Simulation summary

## orthorhombic Al2InP3 (Imm2)
GFN1-xTB (tight binding) results
elastic Debye temperature: 373.1 K

## monoclinic Zr5Al15La3O37 (Cc)
GGA-PBEsol results
remark: doubtful: the cell isn't fully relaxed
lowest optical phonon at the zone centre (negative if imaginary): 58.72 cm⁻¹

## K2Ti4O9 (C2/m), at 16 GPa
HSE06 hybrid DFT results
remark: doubtful
hole mass (harmonic mean over directions): 4.906 m_e

## 1T-platinum(IV) selenide (P-3m1)
BLYP results
remark: doubtful: it includes the strain energy of another functional's geometry
formation energy: -0.23 eV/atom

## trigonal Nb2SSeTe2 (P3m1), P3m1 ordered phase, 8% dissimilar pairs
r2SCAN+D3(BJ) results
calculated band gap: 0.00 eV

## tetragonal HgTa8 (I4/mmm), with the lattice vectors of Ta8Zn
GGA-PBEsol results
density of states within about 0.2 eV of the Fermi level: 0.803 states/eV per atom

## MoSeTe (Cm), -0.5% biaxial strain in the (100) plane
rev-vdW-DF2 results
hole mass (harmonic mean over directions): 1.418 m_e
energy relative to the unstrained cell: 0.705 meV/atom
mean in-plane stress, positive in tension: -0.896 GPa

## Y2Ni3MnGe4 (P-4m2)
MACE-MPA-0 (machine-learned potential) results
lowest optical phonon at the zone centre (negative if imaginary): 70.58 cm⁻¹

## rhombohedral In4AgI5 (R-3m)
GGA-PBEsol results
hole mass (harmonic mean over directions): 0.266 m_e
shear modulus (Hill average): 5.58 GPa
Young's modulus (Hill average): 15.44 GPa
elastic constant C11: 26.14 GPa
elastic constant C12: 18.95 GPa

## tetragonal Fe2NbZr3 (P4/mmm)
DFT-LDA results
formation energy: -0.16 eV/atom

## cubic RhCoMo4 (F-43m)
DFT-LDA results
density of states within about 0.2 eV of the Fermi level: 0.954 states/eV per atom
spin polarisation near the Fermi level: -2.28 %
largest spin moment on one atom: 0.963 μB

## rhombohedral Ba2SbBr (R-3m), with the lattice vectors of Ba2BiBr
EV93 results
calculated band gap: 1.47 eV

## B8 baria, with the lattice vectors of RaO
GGA-PBEsol results
hole mass (harmonic mean over directions): 0.829 m_e
median energy of the optical transitions: 6.778 eV

## orthorhombic SnCoLa2 (Pnma)
MACE-MPA-0 (machine-learned potential) results
shear modulus (Hill average): 18.16 GPa
Young's modulus (Hill average): 47.94 GPa
Poisson's ratio (Hill average): 0.320
longitudinal speed of sound in a polycrystal: 3.185 km/s
transverse speed of sound in a polycrystal: 1.639 km/s
elastic Debye temperature: 180.0 K

## Mg4IrNiIn2 (P-6m2)
HSE06 hybrid DFT results
formation energy: -0.29 eV/atom

## Lu2ZnSi2 (Immm)
r2SCAN+SOC results
volume: 18.7 Å³/atom

## tetragonal TaZr5Ge4 (P4/m), (001) in-plane biaxial strain of +2%
PET-OMAD-S (machine-learned potential) results
volume: 18.8 Å³/atom

## rhombohedral VHfRu2N4 (R3m), with the lattice vectors of Al2HfVN4
r2SCAN meta-GGA results
density of states within about 0.2 eV of the Fermi level: 0.383 states/eV per atom

## β-MnNi, +1% biaxial strain in (001), no Poisson relaxation
r2SCAN meta-GGA results
mean in-plane stress, positive in tension: 3.312 GPa

## tetragonal W3CrTa4N4 (I4mm), (001) in-plane biaxial strain of +1.5%
r2SCAN meta-GGA results
density of states within about 0.4 eV of the Fermi level: 0.302 states/eV per atom
energy relative to the unstrained cell: 10.86 meV/atom
mean in-plane stress, positive in tension: 9.554 GPa

## WTaMoCo5 (Cm)
r2SCAN meta-GGA results
elastic Debye temperature: 380.0 K

## trigonal SrNa2Se2 (P-3m1)
HSE06 hybrid DFT results
formation energy: -1.60 eV/atom

## orthorhombic ZnHg2O3 (Cmc21)
GGA-PBEsol results
remark: doubtful
transverse speed of sound in a polycrystal: 1.119 km/s
elastic Debye temperature: 152.6 K

## tetragonal Pu2SOF2 (P-4m2), P-4m2 ordered phase, 100% dissimilar pairs
r2SCAN meta-GGA results
volume: 17.6 Å³/atom

## tetragonal Pt9FeMo2 (P4/mmm)
HSE06 hybrid DFT results
density of states within about 0.4 eV of the Fermi level: 0.545 states/eV per atom
spin polarisation near the Fermi level: 23.82 %
largest spin moment on one atom: 3.798 μB

## kesterite-type copper zinc tin selenide, +2.25% biaxial strain in (110), no Poisson relaxation
HSE06 hybrid DFT results
calculated smallest direct gap: 0.659 eV
experiment: unstrained Cu2ZnSnSe4 (tetragonal, I-4): band gap 1.0 eV

## orthorhombic Mn2Sr3O5 (Cmmm)
PBEsol+DMFT results
largest lasting moment of a d shell in the paramagnet: 4.648 μB
largest instantaneous moment of a d shell: 4.687 μB

## rhombohedral GeI3 (R-3), external pressure of 4 GPa
HSE06+D3 results
change in volume: -26.82 %

## tetragonal In2AuCu2Co (P-4m2)
r2SCAN meta-GGA results
volume: 16.2 Å³/atom

## hexagonal Al3Co2W3 (P-62m), (11-20) in-plane biaxial strain of +2.4%
HSE06 hybrid DFT results
volume: 14.5 Å³/atom

## Zr6AlCrO2 (Amm2), at 8 GPa
r2SCAN meta-GGA results
volume: 16.1 Å³/atom

## tetragonal Pd2TiHfGe4 (P4mm)
HISS results
remark: without LO-TO splitting
highest zone-center phonon: 247 cm-1